Q: What does HSE06 hybrid DFT give for the (001) surface plane of La3FeC3 (space group Cmcm, #63) (10.9 Å thick film) (remark: doubtful)?
A: The work function is 2.97 eV.

Task: estimate the PET-MAD-S 1.6+D3(BJ) (machine-learned potential) result for Ta substituting for Ti in Li2TiTeO6 (space group R3) (1 in 4).
Answer: substitution energy -0.35 eV

Task: estimate the r2SCAN+SOC result for Nb4Ir3Rh (space group Pmmm, #47).
Answer: density of states within about 0.4 eV of the Fermi level 0.804 states/eV per atom

Task: estimate the r2SCAN meta-GGA result for Sn_{Si} in Ti2SiN (space group P63/mmc, #194) (1 in every 8 substituted).
Answer: lattice constant a 2.990 Å, lattice constant c 12.89 Å, mean distance from the doped site to its 12 nearest neighbours 2.870 Å and change in volume per atom 2.143 %

Task: estimate the MS0 result for Mo_{Cr} in C11b Cr2Al (doped with 10% molybdenum).
Answer: density of states within about 0.4 eV of the Fermi level 0.629 states/eV per atom

Q: What does TM give for a neutral Ce vacancy in CeAgCd2 (space group Fm-3m) (32-atom cell, from the pure elements) (remark: doubtful: it includes the strain energy of another functional's geometry)?
A: The formation energy is 0.62 eV.

Q: What does DFT-LDA give for a 2D slab of GeSeTe (space group P3m1, #156) (4-layer) (remark: doubtful)?
A: The work function is 5.23 eV.

Task: estimate the MS0 result for TaW4Mo (space group P-3m1, #164).
Answer: density of states within about 0.2 eV of the Fermi level 0.367 states/eV per atom